Computed values

formula	symmetry	case	method	remark	formation energy E$_f$ [eV]
TiHfGe	P4/nmm	neutral Ti on the Ge site ($\mathrm{Ti_{Ge}}$), vs. pure elements, 24 atoms/cell	PET-OMat-S (machine-learned potential)	-	3.21
Al3Pd2U	P6/mmm	neutral Pd on the U site, vs. pure elements, 36 atoms/cell	PBEsol	not the ground state	0.55
Al$_3$V$_2$	C2/m	neutral Al-site vacancy ($\mathrm{v_{Al}}$) (12-fold site), V-rich case, periodic cell with 30 atoms	MS-B86bl	doubtful: it includes the strain energy of another functional's geometry	2.01
W$_3$NbSe$_7$Te	P3m1	neutral Se-site vacancy ($\mathrm{V_{Se}}$) (site 4 of 7), vs. pure elements, 48 atoms/cell	HSE06	doubtful: it includes the strain energy of another functional's geometry	2.13